r²SCAN predicts that a Re<sub>Al</sub> center in AlN (charge +2, 2 unpaired electrons) has a d(Re–N) for the 3 closest N atoms of 1.92 angstrom, a harmonic rhenium–nitrogen stretch constant for the 3 closest nitrogen atoms of 18.0 eV/Å², a separation between rhenium and its 4th closest neighboring nitrogen atom of 1.98 angstrom and a spring constant along the line from rhenium to the 4th closest nitrogen atom of 13.1 eV/Å².